DFT results

## thallium molybdenum oxide Tl2Mo2O7 [P-1, No. 2]
r²SCAN+rVV10 results
signed distance to the hull of all other phases (positive above): 21 meV atom⁻¹

## Na8IrHF12 [C2/m, No. 12]
r²SCAN results
magnetic moment: 0.00 μ_B/atom